Crystal, Symmetry, Functional, Result
YPTeSe3, P-1, r2SCAN+rVV10, "electrons per atom (filled shells, Se 4p) 4.4; band centre from the valence band top (filled shells, Se 4p) -2.82 eV"
B₂Pt₃Rh, "C2/m, no. 12", r²SCAN, interband ε2 (3 eV) 15; interband ε2 (5 eV) 9.5